Crystal  Functional  Remark  0 K thermochemical limit for the reaction [eV]
the gas-phase dissociative electron attachment e⁻ + AlF3(OMe2) → AlF2(OMe2)⁻ (as loosely held pieces) + F  B2GP-PLYP-D3(BJ)//ωB97X-D3(BJ)  not checked against measurements  5.99